Calculated properties

Within a mean-field microkinetic model on r2SCAN+rVV10//rev-vdW-DF2 (worse than guessing on published processes), W grown on W(110) by thermal Cp2WH2/O2 ALD (doses: 10 Pa for 2 s then 100 Pa for 10 s, with 5 s purges) (remark: this model missed its lab check; the growth of metal is probably false, as such processes give oxides; the precursor already loosens a ligand as it lands; the model has no sink for the precursor's carbon, so any that stays limits growth; saturation is unsure, as dense layers rebuild the surface; self-limited growth) is found to have a net W growth per cycle (400 °C) of 1.8 atoms/nm².